First-principles data

EAM (force field) run on Mo4W5 (I4/mmm, #139), uniaxial strain ε = +3% along [110] finished: energy relative to the unstrained cell = 15.84 meV/atom, uniaxial stress, positive in tension = 10.73 GPa
PET-OMat-S (machine-learned potential) run on NiPd2Ti5Si8 (Pm, #6), ε_biax = +1% in the (001) plane finished: energy relative to the unstrained cell = 2.041 meV/atom, mean in-plane stress, positive in tension = 2.195 GPa
GFN1-xTB (tight binding) run on AlGa2As3 (I-4m2, #119), ε_biax = +1.2% in the (001) plane finished: energy relative to the unstrained cell = 1.641 meV/atom, mean in-plane stress, positive in tension = 0.907 GPa
MACE-MPA-0 (machine-learned potential) run on manganese diboride (P6/mmm, #191), uniaxial strain ε = +1.2% along [0001] finished: energy relative to the unstrained cell = 0.662 meV/atom, uniaxial stress, positive in tension = 2.444 GPa